optB88-vdW//r2SCAN+rVV10 gives the reaction [C2H3O2]* + MoO2Cl2 → Cl* + [C2H3O2]MoO2Cl at a full inhibitor layer of acetic acid (bound by AcOH + OH* → C2H3O2* + H2O; 0.7 per nm²) on SiOCH model surface of methylated a-SiO₂ (2.8 Si-CH₃/nm², 1.4 OH/nm²) (supercell area of 1.45 nm²) (remark: not checked against measurements; an unconfirmed saddle; one patch of a glass that a learned potential made; the slab may have a lower form) a transition-state energy (relative to the separated reactants) of 0.74 eV and an activation barrier (from the adsorbed state) of 1.36 eV.
r2SCAN+rVV10 gives the reaction Ru(EtCp)(NC4H4) → C11H12NRu* + H* (by C-H scission; Ru(EtCp)(NC4H4) = (ethylcyclopentadienyl)(pyrrolyl)ruthenium) at a full inhibitor layer of acetylacetone (enol) (bound by Hacac → C5H7O2* + ½ H2; 2.5 per nm²) on pristine Ru(0001) (supercell area of 1.57 nm²) (remark: not checked against measurements; a spectator ligand has slipped on or left its metal; an unconfirmed saddle; other bonds change too; the inhibitors move aside, over an unknown barrier; the top may be a constrained point on the way into the layer) a transition-state energy (relative to the separated reactants) of 1.23 eV, an activation barrier (from the adsorbed state) of 2.16 eV and a shift of the transition-state energy by the inhibitor (inhibited less uninhibited surface, each at its best site) of 4.68 eV.
r2SCAN+rVV10 predicts that the reaction [S]* + AlMe3 → Me* + [S]AlMe2* (AlMe3 = trimethylaluminium) at a full inhibitor layer of butanethiol (bound by BuSH → C4H9* + S* + ½ H2; 2.7 per nm²) on pristine W(110) (supercell area of 1.48 nm²) (remark: not checked against measurements) has a transition-state energy (relative to the separated reactants) of 0.26 eV, an activation barrier (from the adsorbed state) of 1.22 eV, a reaction energy (from the separated reactants to the adsorbed products) of 0.24 eV and a reaction energy (from the separated reactants to the separated products) of 4.03 eV.
optB88-vdW//r2SCAN+rVV10 gives the reaction O-H* + HfCp2Me2 → O-Hf(C5H5)2Me* + CH4 (HfCp2Me2 = bis(cyclopentadienyl)dimethylhafnium) at a full inhibitor layer of aniline (bound by aniline + OH* → C6H6N* + H2O; 4.2 per nm²) on amorphous HfO₂ surface bearing 6.7 OH groups per nm² (supercell area of 1.19 nm²) (remark: not checked against measurements; from a constrained structure, not a true saddle; one patch of a glass that a learned potential made) a transition-state energy (relative to the separated reactants) of 5.15 eV, an activation barrier (from the adsorbed state) of 6.00 eV and a shift of the transition-state energy by the inhibitor (inhibited less uninhibited surface, each at its best site) of 5.61 eV.
r2SCAN+rVV10 predicts that the reaction Mo(CO)6 → Mo(CO)5* + CO at a full inhibitor layer of isopropanol (bound by iPrOH + OH* → C3H7O* + H2O; 3.6 per nm²) on amorphous Al2O3 with 7.2 OH per nm² (1.11 nm² cell) (remark: not checked against measurements; a surface atom is drawn up, over an unknown barrier; from a constrained structure, not a true saddle; one patch of a glass that a learned potential made; the slab has a lower form) has a transition-state energy (relative to the separated reactants) of 3.89 eV and an activation barrier (from the adsorbed state) of 4.39 eV.
r2SCAN+rVV10 predicts that the reaction O-H* + HfCl4 → O-HfCl3* + HCl at a full inhibitor layer of trimethoxy(propyl)silane (bound by Si(nPr)(OMe)3 + H* → SiC5H13O2* + CH4O; 1.6 per nm²) on amorphous Ta2O5 with 4.7 OH per nm² (1.27 nm² cell) (remark: not checked against measurements; one patch of a glass that a learned potential made; the slab has a lower form) has a transition-state energy (relative to the separated reactants) of -0.77 eV, an activation barrier (from the adsorbed state) of 0.66 eV, a shift of the transition-state energy by the inhibitor (inhibited less uninhibited surface, each at its best site) of 0.61 eV, a reaction energy (from the separated reactants to the adsorbed products) of -1.09 eV and a reaction energy (from the separated reactants to the separated products) of -0.73 eV.
optB88-vdW//r2SCAN+rVV10 gives the reaction Mo(PhEt)2 → Mo(PhEt)* + PhEt (Mo(PhEt)2 = bis(ethylbenzene)molybdenum) at a full inhibitor layer of butanal (bound by butanal → C4H8O*; 0.9 per nm²) on a-Si₃N₄ with 4.3 NH₂/nm² and 4.3 NH/nm² (supercell area of 1.16 nm²) (remark: not checked against measurements; from a constrained structure, not a true saddle; its edge-sharing tetrahedra may be unusually reactive; one patch of a glass that a learned potential made; the slab has a lower form) a transition-state energy (relative to the separated reactants) of 0.03 eV and a shift of the transition-state energy by the inhibitor (inhibited less uninhibited surface, each at its best site) of -0.47 eV.
optB88-vdW//r2SCAN+rVV10 gives the reaction Hf(NMe2)4 → C8H23HfN4* + H* (by C-H scission, on the surface's metal atoms; Hf(NMe2)4 = tetrakis(dimethylamido)hafnium) at a full inhibitor layer of butanethiol (bound by BuSH → C4H9S* + ½ H2; 5.6 per nm²) on bare TiN(100) slab (supercell area of 1.78 nm²) (remark: not checked against measurements; from a constrained structure, not a true saddle; the inhibitors move aside, over an unknown barrier; the reference layer relaxed to a lower form) a transition-state energy (relative to the separated reactants) of 4.89 eV and a shift of the transition-state energy by the inhibitor (inhibited less uninhibited surface, each at its best site) of 6.67 eV.
r2SCAN+rVV10 predicts that the reaction MoCp2H2 → MoH(C5H5)2* + H* (MoCp2H2 = bis(cyclopentadienyl)dihydridomolybdenum) at a full inhibitor layer of bis(dimethylamino)dimethylsilane (bound by SiMe2(NMe2)2 → SiC6H17N2* + ½ H2; 2.0 per nm²) on pristine Mo(110) (supercell area of 1.54 nm²) (remark: not checked against measurements; from a constrained structure, not a true saddle; the inhibitors move aside, over an unknown barrier; the top may be a constrained point on the way into the layer) has a transition-state energy (relative to the separated reactants) of 0.72 eV and a shift of the transition-state energy by the inhibitor (inhibited less uninhibited surface, each at its best site) of 4.00 eV.
rev-vdW-DF2//r2SCAN+rVV10 predicts that the reaction Ru(EtCp)2 → Ru(EtCp)* + EtCp* (Ru(EtCp)2 = bis(ethylcyclopentadienyl)ruthenium) at a full inhibitor layer of butanethiol (bound by BuSH → C4H9S* + ½ H2; 6.1 per nm²) on pristine Cu(111) (supercell area of 1.48 nm²) (remark: not checked against measurements; a surface atom is drawn up, over an unknown barrier; from a constrained structure, not a true saddle; its electronic state is in doubt) has a transition-state energy (relative to the separated reactants) of 4.21 eV, an activation barrier (from the adsorbed state) of 4.64 eV and a shift of the transition-state energy by the inhibitor (inhibited less uninhibited surface, each at its best site) of 4.11 eV.
PBE0-D3(BJ) on r2SCAN+rVV10 geometries predicts that the reaction Si-C + NH3 → Si-NH2 + H-C of one molecule with one Si-C bond in amorphous SiBCN with 8% H (modelled as Si28B24N54C8H10) (lowest found in a search over such bonds) (remark: barely checked against measurements; the glass is a bond-switching model; this glass's gap and easiest reactions may be those of defects; probably about 0.2 eV too low, to judge by coupled cluster on molecules; the attacked bond doesn't fully break) has a transition-state energy (relative to the free gas and the empty glass) of -0.50 eV.